First-principles data

Ge(111), each top Ge atom capped by one H, after adsorption of 1.6 HCl nm⁻² (1.25 nm² cell) was studied in rev-vdW-DF2//r²SCAN+rVV10 (remark: a rebuilt layer, which a real surface needn't reach; r2SCAN+rVV10 missed its lab check on level shifts), where its vacuum level shift relative to the unmodified surface, referenced to the electrostatic potential deep in the slab equals 0.70 eV.